Calculated properties

* underdense amorphous InGaZnO4 of density 5.53 g/cm³, O atom (bonded to 1 In, 2 Ga and 1 Zn; 2.62 Å from the defect) at interstitial H (charge -1; as H on metal; nearest metals Zn at 1.8 Å, In at 1.9 Å, Ga at 2.6 Å, Zn at 2.7 Å and Ga at 3.4 Å): r²SCAN (remark: not checked against measurements; a learned potential made the glass; usually not the lowest form at this charge; without the cell's charged background, about 0.2 eV higher per unit of positive charge; with the core hole its sign may differ) initial-state O 1s binding energy relative to the average for oxygen in the defect-free film 0.31 eV, O 1s binding energy shift in the initial-state approximation, relative to the same atom without the defect -0.04 eV
* α-cristobalite SiO2(101) slab bearing 4.9 single silanols (≡Si-OH) per square nanometer of surface, band of the rock of CH3 bonded to C (2 modes per cell) at the reacting site after the step O-H* + Ru(EtCp)(dmpd) → O-Ru(EtCp)* + Hdmpd (dmpd = 2,4-dimethylpentadienyl), lateral cell size 1.6 nm²: PBEsol (remark: not checked against measurements; the product may have lower forms) infrared intensity I⊥ (per cell, field perpendicular to the surface plane) 4.4 km/mol